First-principles data

At the MACE-MPA-0 (machine-learned potential) level, Co2PtNiSi4 in Pm (+2.25% shear strain between [100] and [010]) shows an energy relative to the unstrained cell of 2.176 meV/atom and a shear stress of 2.440 GPa.
At the WC level, Ga2AlAsSb2 in #156 (+1% biaxial strain in the (0001) plane) shows an energy relative to the unstrained cell of 2.013 meV/atom and a mean in-plane stress, positive in tension of 1.186 GPa.
At the PET-OMat-S (machine-learned potential) level, Hf3Zr2C4N in #8 (-3% biaxial strain in the (100) plane, other dimensions held) shows an energy relative to the unstrained cell of 43.06 meV/atom and a mean in-plane stress, positive in tension of -19.61 GPa.
At the PET-OMat-S (machine-learned potential) level, HfZrVN3 in P3m1 (-0.8% biaxial strain in the (0001) plane) shows an energy relative to the unstrained cell of 1.658 meV/atom and a mean in-plane stress, positive in tension of -3.015 GPa.
At the SevenNet-0 (machine-learned potential) level, Mg3Cd4HgSe8 in Pm (-2% biaxial strain in the (010) plane) shows an energy relative to the unstrained cell of 4.280 meV/atom and a mean in-plane stress, positive in tension of -1.140 GPa.
At the r²SCAN level, Hf2Sn2S7Se in Cm (+3% uniaxial strain along [001], other dimensions held) shows an energy relative to the unstrained cell of 5.110 meV/atom and a uniaxial stress, positive in tension of 2.348 GPa.
According to GGA-PBEsol, PdPtCo2O4 in #12 (+1.5% biaxial strain in the (100) plane) (remark: doubtful) has an energy relative to the unstrained cell of 5.301 meV/atom.
According to GGA-PBEsol, wurtzite aluminum antimonide (+1.5% biaxial strain in the (0001) plane) has an energy relative to the unstrained cell of 4.693 meV/atom and a mean in-plane stress, positive in tension of 1.706 GPa.